DFT results

Q: What does HSE06 + one-dimensional multiphonon theory give for a vacancy of C next to a vacancy of Si in 4H-SiC (P63mc) (on the quasi-cubic site of C and the quasi-cubic site of Si, net spin 1 μB at charge -1 and 0 μB at charge -2, in a metastable form at charge -2) (remark: such values missed their lab check badly, and real capture can be far faster)?
A: The direct multiphonon electron capture cross-section at 300 K, charge state -1 is 1.2e-18 cm², the direct multiphonon electron capture cross-section at 150 K, charge state -1 is 2.8e-19 cm², the direct multiphonon electron capture cross-section at 450 K, charge state -1 is 2.7e-18 cm², the nonradiative electron capture coefficient at 300 K, direct multiphonon emission, for a center initially in charge state -1 is 2.3e-11 cm³/s and the apparent activation energy for thermally activated electron capture, from σn(T) near 300 K, capture at charge -1 is 0.05 eV.

Q: What does r2SCAN + one-dimensional multiphonon theory with HSE06 coupling give for an O vacancy (V(O)) in ferroelectric orthorhombic HfO2 (O site in a shell of 4 Hf, mean radius 2.18 Å, charge states +2 and +1 with net moments of 0 μB and 1 μB respectively, the +1 state being metastable) (remark: from an extrapolated curve; other routes probably dominate; near or past the s-wave limit, so it only shows fast capture; such values missed their lab check badly, and real capture can be far faster)?
A: The direct multiphonon electron capture cross-section at 300 K, charge state +2 is 2.7e-14 cm².

Task: estimate the r2SCAN + one-dimensional multiphonon theory with HSE06 coupling result for a Zn-on-In antisite (Zn(In)) in ZnGaInO4 (P2/m) (cations ordered, In site, first shell of 6 O with mean distance 2.19 Å, m_tot = 1 μB at q = 0 and 0 μB at q = -1, metastable (not lowest-energy) state at q = -1) (remark: other routes probably dominate; such values missed their lab check badly, and real capture can be far faster).
Answer: direct multiphonon electron capture cross-section at 300 K, charge state 0 4.9e-23 cm²

Task: estimate the HSE06 + one-dimensional multiphonon theory result for a nitrogen–silicon divacancy (V(N)–V(Si)) in beta-Si3N4 (N site in a shell of 3 Si, mean radius 1.74 Å, charge states -1 and -2 with net moments of 0 μB and 1 μB respectively, the -2 state being metastable) (remark: a lower electronic state was found; one charge is never the lowest (negative U); one vibration describes it poorly; near or past the s-wave limit, so it only shows fast capture; such values missed their lab check badly, and real capture can be far faster).
Answer: hole capture cross section by direct multiphonon emission at 300 K for the defect in charge state -2 1.1e-13 cm², hole capture cross section by direct multiphonon emission at 150 K for the defect in charge state -2 2e-13 cm², hole capture cross section by direct multiphonon emission at 450 K for the defect in charge state -2 8.1e-14 cm², hole trapping coefficient at 300 K via direct multiphonon emission, trap charge state -2 prior to capture 1.3e-06 cm³/s and Ea of the hole-capture cross-section σp(T) around 300 K (initial charge state q = -2) -0.02 eV

Task: estimate the r2SCAN + one-dimensional multiphonon theory with HSE06 coupling result for the Ge–H complex (Ge(Ga)–H(i)) in hexagonal GaN (overall spin moment 1 μB when the defect charge is +1, 0 μB when it is 0, metastable arrangement when it is 0) (remark: one charge is never the lowest (negative U); the pair isn't bound at some charges; near or past the s-wave limit, so it only shows fast capture; such values missed their lab check badly, and real capture can be far faster).
Answer: direct multiphonon electron capture cross-section at 300 K, charge state +1 3.3e-13 cm²